ensemble Monte Carlo (on r2SCAN's valleys corrected by HSE06, with an input set by hand) predicts that rhombohedral Ca2MgTe3 (R-3m) (bands: hse06, direction: fastest, kelvin: 300, field: 100, length: 50, alpha: 1.51) (remark: with an input chosen by hand) has a peak electron drift velocity of 0.95 10⁷ cm/s, an electric field to reach 90% of the maximum electron drift velocity of 110 kV/cm, an electron drift velocity v_d at E = 100 kV/cm of 0.82 10⁷ cm/s, an average electron energy at 100 kV/cm of 0.093 eV, an average electron transit velocity for the first 50 nm traveled in a 100 kV/cm field of 0.78 10⁷ cm/s and an electron drift mobility in the field direction from Monte Carlo simulation of 110 cm2/V·s.
ensemble Monte Carlo (on r2SCAN's valleys corrected by HSE06) predicts that wurtzite-kesterite Ag2S4SnZn (bands: hse06, direction: fastest, kelvin: 300, field: 100, length: 50) has a peak electron drift velocity of 1.73 10⁷ cm/s, an electric field to reach 90% of the maximum electron drift velocity of 33 kV/cm, a field E_p at the maximum of the electron velocity-field characteristic of 46 kV/cm, a percentage fall in electron velocity from its maximum on doubling the field of 29 %, an electron drift velocity v_d at E = 100 kV/cm of 1.16 10⁷ cm/s and an average electron energy at 100 kV/cm of 0.615 eV.
ensemble Monte Carlo (on r2SCAN's valleys corrected by HSE06) gives CuAlS2 (Pmc21) (bands: hse06, direction: fastest, kelvin: 300, field: 100, length: 50) a peak electron drift velocity of 1.55 10⁷ cm/s, an electric field to reach 90% of the maximum electron drift velocity of 45 kV/cm, a percentage fall in electron velocity from its maximum on doubling the field of 14 %, an electron drift velocity v_d at E = 100 kV/cm of 1.44 10⁷ cm/s, an average electron energy at 100 kV/cm of 0.288 eV and an average electron transit velocity for the first 50 nm traveled in a 100 kV/cm field of 1.86 10⁷ cm/s.
ensemble Monte Carlo (on r2SCAN's valleys corrected by HSE06) predicts that cubic Ge2K2O3 (I213) (bands: hse06, direction: fastest, kelvin: 300, field: 300, length: 50) (remark: with couplings borrowed from higher states) has a peak electron drift velocity of 0.88 10⁷ cm/s, an electric field to reach 90% of the maximum electron drift velocity of 1200 kV/cm, an electron drift velocity v_d at E = 300 kV/cm of 0.40 10⁷ cm/s, an average electron energy at 300 kV/cm of 0.050 eV, an average electron transit velocity for the first 50 nm traveled in a 300 kV/cm field of 0.39 10⁷ cm/s and an electron drift mobility in the field direction from Monte Carlo simulation of 18 cm2/V·s.
ensemble Monte Carlo (on r2SCAN's valleys corrected by HSE06) gives tetragonal As3Li3Mg2Zn (I-4m2) (bands: hse06, direction: fastest, kelvin: 300, field: 100, length: 50) a peak electron drift velocity of 1.27 10⁷ cm/s, an electric field to reach 90% of the maximum electron drift velocity of 80 kV/cm, a percentage fall in electron velocity from its maximum on doubling the field of 18 %, an electron drift velocity v_d at E = 100 kV/cm of 1.25 10⁷ cm/s, an average electron energy at 100 kV/cm of 0.191 eV and an average electron transit velocity for the first 50 nm traveled in a 100 kV/cm field of 1.26 10⁷ cm/s.
ensemble Monte Carlo (on r2SCAN's valleys corrected by HSE06) predicts that LiIn3AlAs3Se2 (Imm2) (bands: hse06, direction: fastest, kelvin: 300, field: 100, length: 50) has a peak electron drift velocity of 2.12 10⁷ cm/s, an electric field to reach 90% of the maximum electron drift velocity of 11 kV/cm, a field E_p at the maximum of the electron velocity-field characteristic of 16 kV/cm, a percentage fall in electron velocity from its maximum on doubling the field of 30 %, an electron drift velocity v_d at E = 100 kV/cm of 0.79 10⁷ cm/s and an average electron energy at 100 kV/cm of 0.921 eV.
ensemble Monte Carlo (on r2SCAN's valleys corrected by HSE06, with an input set by hand) predicts that tetragonal AsIn5P4 (I-4) (bands: hse06, direction: fastest, kelvin: 300, field: 100, length: 50, height: 0.57) (remark: with an input chosen by hand) has a peak electron drift velocity of 2.54 10⁷ cm/s, an electric field to reach 90% of the maximum electron drift velocity of 6.2 kV/cm, a field E_p at the maximum of the electron velocity-field characteristic of 8.5 kV/cm, a percentage fall in electron velocity from its maximum on doubling the field of 37 %, an electron drift velocity v_d at E = 100 kV/cm of 0.82 10⁷ cm/s and an average electron energy at 100 kV/cm of 0.901 eV.
ensemble Monte Carlo (on r2SCAN's valleys corrected by HSE06) gives tetragonal AlInP2 (P-4m2) (bands: hse06, direction: fastest, kelvin: 300, field: 100, length: 50) a peak electron drift velocity of 1.24 10⁷ cm/s, an electric field to reach 90% of the maximum electron drift velocity of 61 kV/cm, a percentage fall in electron velocity from its maximum on doubling the field of 14 %, an electron drift velocity v_d at E = 100 kV/cm of 1.24 10⁷ cm/s, an average electron energy at 100 kV/cm of 0.153 eV and an average electron transit velocity for the first 50 nm traveled in a 100 kV/cm field of 1.28 10⁷ cm/s.
ensemble Monte Carlo (on r2SCAN's valleys corrected by HSE06) predicts that tetragonal CdSe4Zn3 (I-42m) (bands: hse06, direction: fastest, kelvin: 300, field: 100, length: 50) has a peak electron drift velocity of 1.86 10⁷ cm/s, an electric field to reach 90% of the maximum electron drift velocity of 21 kV/cm, a field E_p at the maximum of the electron velocity-field characteristic of 27 kV/cm, a percentage fall in electron velocity from its maximum on doubling the field of 33 %, an electron drift velocity v_d at E = 100 kV/cm of 0.86 10⁷ cm/s and an average electron energy at 100 kV/cm of 1.361 eV.
ensemble Monte Carlo (on r2SCAN's valleys corrected by HSE06) gives tetragonal AlCd2CuTe4 (I-42m) (bands: hse06, direction: fastest, kelvin: 300, field: 100, length: 50) a peak electron drift velocity of 1.44 10⁷ cm/s, an electric field to reach 90% of the maximum electron drift velocity of 10 kV/cm, a field E_p at the maximum of the electron velocity-field characteristic of 14 kV/cm, a percentage fall in electron velocity from its maximum on doubling the field of 29 %, an electron drift velocity v_d at E = 100 kV/cm of 0.60 10⁷ cm/s and an average electron energy at 100 kV/cm of 0.750 eV.
ensemble Monte Carlo (on r2SCAN's valleys corrected by HSE06) predicts that monoclinic Ga2Se5 (C2) (bands: hse06, direction: fastest, kelvin: 300, field: 100, length: 50) has a peak electron drift velocity of 0.70 10⁷ cm/s, an electric field to reach 90% of the maximum electron drift velocity of 78 kV/cm, a field E_p at the maximum of the electron velocity-field characteristic of 110 kV/cm, a percentage fall in electron velocity from its maximum on doubling the field of 25 %, an electron drift velocity v_d at E = 100 kV/cm of 0.70 10⁷ cm/s and an average electron energy at 100 kV/cm of 0.138 eV.
ensemble Monte Carlo (on r2SCAN's valleys corrected by HSE06) gives orthorhombic AlInMgS4 (Imma) (bands: hse06, direction: fastest, kelvin: 300, field: 100, length: 50) a peak electron drift velocity of 1.78 10⁷ cm/s, an electric field to reach 90% of the maximum electron drift velocity of 130 kV/cm, a field E_p at the maximum of the electron velocity-field characteristic of 190 kV/cm, a percentage fall in electron velocity from its maximum on doubling the field of 24 %, an electron drift velocity v_d at E = 100 kV/cm of 1.37 10⁷ cm/s and an average electron energy at 100 kV/cm of 0.087 eV.
ensemble Monte Carlo (on r2SCAN's valleys corrected by HSE06, with an input set by hand) predicts that tetragonal CdS2Zn (I-42d) (bands: hse06, direction: fastest, kelvin: 300, field: 100, length: 50, mass: 0.124, alpha: 1.15, height: 1.48, deformation: 1.35) (remark: with an input chosen by hand) has a peak electron drift velocity of 2.17 10⁷ cm/s, an electric field to reach 90% of the maximum electron drift velocity of 41 kV/cm, a field E_p at the maximum of the electron velocity-field characteristic of 55 kV/cm, a percentage fall in electron velocity from its maximum on doubling the field of 33 %, an electron drift velocity v_d at E = 100 kV/cm of 1.58 10⁷ cm/s and an average electron energy at 100 kV/cm of 0.935 eV.
ensemble Monte Carlo (on r2SCAN's valleys corrected by HSE06, with an input set by hand) predicts that zinc blende InP (bands: hse06, direction: fastest, kelvin: 300, field: 100, length: 50, screening: 0.01185) (remark: with an input chosen by hand) has a peak electron drift velocity of 2.33 10⁷ cm/s, an electric field to reach 90% of the maximum electron drift velocity of 4.8 kV/cm, a field E_p at the maximum of the electron velocity-field characteristic of 6.8 kV/cm, a percentage fall in electron velocity from its maximum on doubling the field of 35 %, an electron drift velocity v_d at E = 100 kV/cm of 0.72 10⁷ cm/s and an average electron energy at 100 kV/cm of 0.946 eV.